First-principles data

cinnabar (HgS) [P3221], Ir substituting for Hg, 1 in 12 by vdW-DF2 -> total spin moment ms of the cell 1 Bohr magnetons, largest atomic spin magnetic moment 0.480 Bohr magnetons
ordered Mg0.2Zn0.8Se0.2Te0.3S0.5 [Pm, monoclinic] by SevenNet-l3i5 (machine-learned potential) -> vt (polycrystal) 2.134 km/s, Debye temperature from elastic wave velocities 246.6 K
Ti4N3 [Cmmm, orthorhombic], neutral missing titanium atom (VTi) (4-fold site), N-rich environment, 28 atoms per supercell by DFT-PBEsol -> ΔEf 0.33 eV
GaZn4Pt5 [P4/mmm, tetragonal] by DFT-PBEsol -> D(E) averaged from about 0.2 eV below to about 0.2 eV above EF 0.230 states/eV per atom
D019 GaFe3 [P63/mmc, hexagonal], (10-10) face, 4.4 Å slab by PBEsol+SOC -> D(E) averaged from about 0.2 eV below to about 0.2 eV above EF 0.899 states/eV per atom, largest atomic spin magnetic moment 2.351 Bohr magnetons, largest single-atom μ_orb (magnitude) 0.063 Bohr magnetons
B2 PdCu [Pm-3m], Bi substituting for Pd, 1 in 16 by r2SCAN+SOC (remark: doubtful) -> D(E) averaged from about 0.4 eV below to about 0.4 eV above EF 0.491 states/eV per atom
Zn3Cu2Au4, (001)-oriented film, ≈12-Å-thick layer with the outermost Au substituted by Cd, indices in the ordered crystal's lattice basis by BEEF-vdW -> D(E) averaged from about 0.2 eV below to about 0.2 eV above EF 0.316 states/eV per atom
AlSnS2 [R-3m], neutral Al vacancy, 28-atom cell by r2SCAN+rVV10 (remark: doubtful: the average over energy may be far from the value at the Fermi level itself, and can even change the other way) -> D(E) averaged from about 0.4 eV below to about 0.4 eV above EF 0.076 states/eV per atom
Pt2GeSi [P21/m], neutral Si-on-Pt antisite (site 2 of 2), 32-atom cell, from the pure elements by MACE-MPA-0 (machine-learned potential) -> ΔEf 2.46 eV
LiNiF3 [R-3], neutral Ni-on-Li antisite, 40-atom cell, from the pure elements by DFT-PBEsol -> ΔEf 5.21 eV
Zn2AgZr3 [P4/mmm, tetragonal], neutral missing zinc atom (VZn), supercell size: 24 atoms by HISS -> D(E) averaged from about 0.4 eV below to about 0.4 eV above EF 0.620 states/eV per atom
Pb2TeSe [Pmmm] by rev-vdW-DF2 -> enthalpy of formation -0.48 eV atom⁻¹
AuScBaTe3 [P21/m, monoclinic] by DFT (LDA) (remark: doubtful: the gap is so narrow that the bands may be crossed or inverted) -> calculated smallest valence-to-conduction band gap at the same k-point 0.160 eV
CuLi3Cl4 [R3m, rhombohedral], (11-20) face, 9.5 Å slab by DFT-HSE06 -> conduction band minimum below the vacuum level 2.04 eV
Ca2ScPt4Si3 [C222], neutral Si-on-Pt antisite (site 2 of 3), 30-atom cell, from the pure elements by r2SCAN-L (remark: doubtful: it includes the strain energy of another functional's geometry) -> ΔEf 1.72 eV
BeSrSbH [P3m1, trigonal] by PET-OMat-S (machine-learned potential) -> V/N 19.2 Å³ per atom
Al3GaN3As [P3m1, trigonal], (11-20) face, 8.2 Å slab by PET-OMAD-S (machine-learned potential) -> surface energy per unit area 0.80 J/m^2
Al2Pt5Y [I4/mmm, tetragonal], (100) face, 10.2 Å slab by DFT-PBEsol -> work function φ 4.58 eV
ordered AgAl0.5Ga0.5ClBr3 [P1, triclinic] by DFT-r2SCAN -> enthalpy of formation -1.10 eV atom⁻¹
ZrMgN2 [I41/amd, tetragonal], (110) face, 14.1 Å slab by DFT-PBEsol -> calculated smallest valence-to-conduction band gap at the same k-point 0.799 eV
Mg2SiO4 [P-3m1, trigonal] by optB86b-vdW -> calculated width of the largest electronic gap close to EF 4.922 eV, calculated highest occupied to lowest unoccupied eigenvalue gap 4.922 eV; vs measured: Mg2SiO4 (forsterite, Pnma): band gap 8.8 eV
Ag4La5 [C2/m, monoclinic], (010) face, 6.0 Å slab by DFT-r2SCAN -> mean distance to the closest neighbouring atom 3.027 angstrom, film thickness (nucleus to nucleus) 4.294 angstrom, minimum distance between any two atoms 2.877 angstrom
Ir2BaO6 [P-31m, trigonal], neutral missing iridium atom (VIr), supercell size: 27 atoms by DFT-PBEsol -> D(E) averaged from about 0.4 eV below to about 0.4 eV above EF 0.615 states/eV per atom
Al2NbZr3C2 [P3m1, trigonal], (11-20) face, 8.1 Å slab by r2SCAN+D3(BJ) -> D(E) averaged from about 0.2 eV below to about 0.2 eV above EF 0.557 states/eV per atom
La3N2S [P-3m1], (11-20) surface, 7.6 Å film by r2SCAN+SOC -> surface energy per unit area 1.07 J/m^2
InAgIrMg [F-43m, cubic] by r2SCAN+SOC -> calculated band gap Eg 0.00 eV
ordered Hf0.6Ti0.4C [C2/m, monoclinic], niobium atom occupying a titanium lattice site (NbTi), 1 of 6 replaced by DFT-r2SCAN -> D(E) averaged from about 0.4 eV below to about 0.4 eV above EF 0.148 states/eV per atom
C14 NbCo2 [P63/mmc], Ir substituting for Co (site 1 of 2), 1 in 24 by PET-OMat-S (machine-learned potential) -> substitution energy E_sub -0.57 eV
TiHf2Ge2 [P4/mbm, tetragonal], (100) face, 10.3 Å slab by SevenNet-l3i5 (machine-learned potential) -> surface energy per unit area 1.90 J/m^2
Ga5InP4As2 [Pm, monoclinic], neutral missing gallium atom (VGa) (site 3 of 5), 24-atom simulation cell, with respect to the elemental phases by PET-MAD-S 1.6 (machine-learned potential) -> ΔEf 2.98 eV
SrCsCl3 [P4/mbm, tetragonal], (100) face, 11.6 Å slab by MS1 -> ionisation energy 6.98 eV
Ni3Si4 [C2/m] by DFT (LDA) (remark: doubtful: it includes the strain energy of another functional's geometry) -> enthalpy of formation -0.50 eV atom⁻¹